First-principles data

Q: What does r2SCAN+D3(BJ)-ATM give for an Ag dopant on an Al site in chalcopyrite CuAlSe₂ (substituted fraction x = 1/8) (remark: doubtful)?
A: The net spin moment of the cell is 0.285 μB and the largest spin moment on one atom is 0.018 μB.

Task: estimate the AM05 result for a neutral vacant Sb site (site 1 of 5) in Ga₂Al₄AsSb₅ (space group #5) (simulation box of 36 atoms) (remark: doubtful: the moment doesn't fit the electron count, so bands are partly filled on this k-mesh).
Answer: net spin moment of the cell 0.553 μB and largest spin moment on one atom 0.035 μB

Q: What does DFT-PBEsol give for a neutral vacant Co site in CrRu₂Co (space group #123) (simulation box of 32 atoms) (remark: doubtful)?
A: The net spin moment of the cell is 0.923 μB.

Task: estimate the DFT-PBEsol result for Ge substituting for P in Mg2Si2PAs3 (space group C2) (1 in 4).
Answer: net spin moment of the cell 1 μB and largest spin moment on one atom 0.210 μB

Q: What does DFT-PBEsol give for a Co dopant on a Ni site in NiC₂O₄ (space group #14) (substituted fraction x = 1/4) (remark: not the ground state)?
A: The net spin moment of the cell is 9 μB and the largest spin moment on one atom is 2.562 μB.

Q: What does PBEsol+U give for Nb substituting for V in Y2VO5 (space group C2/c) (1 in 4)?
A: The net spin moment of the cell is 4 μB and the largest spin moment on one atom is 1.812 μB.

Task: estimate the DFT (LDA) result for a neutral H interstitial in Na2LiIrCl6 (space group R3) (40-atom cell).
Answer: net spin moment of the cell 1 μB and largest spin moment on one atom 0.455 μB

Q: What does DFT (r2SCAN) give for an Ir dopant on a vanadium site in B-V₂O₅ (substituted fraction x = 1/8)?
A: The net spin moment of the cell is 2 μB and the largest spin moment on one atom is 0.776 μB.

Q: What does DFT-PBEsol give for Mg₂Ac₄Ni₂O₁₁N (space group #6) (dopants on nearby sites) (remark: doubtful: the moment doesn't fit the electron count, so bands are partly filled on this k-mesh)?
A: The net spin moment of the cell is 1.851 μB and the largest spin moment on one atom is 0.268 μB.

Task: estimate the rMGGAC result for a Cd dopant on an Al site in Rh2O3(II)-type Al₂O₃ (substituted fraction x = 1/16).
Answer: net spin moment of the cell 1.013 μB and largest spin moment on one atom 0.202 μB

Q: What does HLE17 give for a neutral vacant Al site in ordered FeGa₀.₅Al₀.₅ (space group #225) (simulation box of 32 atoms) (remark: doubtful)?
A: The net spin moment of the cell is 33.44 μB.

Q: What does r2SCAN+rVV10 give for a neutral Co interstitial in Cs₂CoS₂F (space group #164) (simulation box of 24 atoms)?
A: The net spin moment of the cell is 5 μB and the largest spin moment on one atom is 1.686 μB.

Task: estimate the DFT (r2SCAN) result for a neutral O interstitial in KAgCO₃ (space group #54) (simulation box of 24 atoms).
Answer: net spin moment of the cell 2 μB and largest spin moment on one atom 0.728 μB

Q: What does mBEEF give for a Cd dopant on a La site in Ba₂LaTaO₆ (space group #148) (substituted fraction x = 1/4) (remark: doubtful)?
A: The net spin moment of the cell is 0.998 μB.

Task: estimate the DFT (r2SCAN) result for a neutral O interstitial in RaAlO₆I (space group #149) (simulation box of 27 atoms) (remark: doubtful: the cell's symmetry or starting geometry may have kept it from a lower structure).
Answer: net spin moment of the cell 2 μB and largest spin moment on one atom 1.299 μB

Task: estimate the r2SCAN+D3(BJ) result for a Se dopant on an I site in Sr₂H₂BrI (space group #99) (substituted fraction x = 1/8).
Answer: net spin moment of the cell 1 μB and largest spin moment on one atom 0.620 μB

Task: estimate the HSE03 result for Fe substituting for Mn in MnTe2 (space group P-3m1) (1 in 9) (remark: doubtful: the k-mesh, or the interpolation on it, may be too coarse).
Answer: net spin moment of the cell 26.3 μB

Task: estimate the vdW-DF2 result for a neutral Os-on-Li antisite defect (6-fold site) in Li₄OsH₆ (space group #167) (simulation box of 44 atoms).
Answer: net spin moment of the cell 1 μB and largest spin moment on one atom 0.494 μB

Q: What does r2SCAN+rVV10 give for a Ni dopant on an Ir site in Mg₂IrInO₆ (space group #146) (substituted fraction x = 1/4) (remark: not the ground state)?
A: The net spin moment of the cell is 7 μB and the largest spin moment on one atom is 1.089 μB.

Task: estimate the DFT (r2SCAN) result for a neutral Ga vacancy in In3GaP4 (space group Pmm2) (32-atom cell) (remark: doubtful: the moment doesn't fit the electron count, so bands are partly filled on this k-mesh).
Answer: net spin moment of the cell 1.889 μB and largest spin moment on one atom 0.192 μB

Q: What does DFT (LDA) give for a neutral vacant O site (2-fold site) in LiCa₂ReO₆ (space group #12) (simulation box of 40 atoms) (remark: doubtful: the moment doesn't fit the electron count, so bands are partly filled on this k-mesh)?
A: The net spin moment of the cell is 0.957 μB and the largest spin moment on one atom is 0.452 μB.

Q: What does r2SCAN+D3(BJ)-ATM give for a Sb dopant on a Sn site in Nb₄SnSe₈ (space group #216) (substituted fraction x = 1/4) (remark: doubtful: the moment doesn't fit the electron count, so bands are partly filled on this k-mesh)?
A: The net spin moment of the cell is 3.754 μB and the largest spin moment on one atom is 0.339 μB.

Q: What does r2SCAN+rVV10 give for a F dopant on an O site in NiC₄N₂H₈O₄ (space group #12) (substituted fraction x = 1/8)?
A: The net spin moment of the cell is 5 μB and the largest spin moment on one atom is 1.676 μB.

Task: estimate the r2SCAN+D3(BJ) result for I substituting for Se (site 1 of 3) in ZrSn4S7Se3 (space group P3m1) (1 in 9) (remark: doubtful: the moment doesn't fit the electron count, so bands are partly filled on this k-mesh).
Answer: net spin moment of the cell 0.600 μB and largest spin moment on one atom 0.048 μB